Calculated properties

CCSD(T)//ωB97X-D3(BJ) predicts that the gas-phase EI fragmentation GeCl(OH)2 + e⁻ → [Ge(OH)2]⁺ + Cl + 2e⁻ (remark: not checked against measurements) has a thermochemical threshold energy at 0 K of 11.56 eV.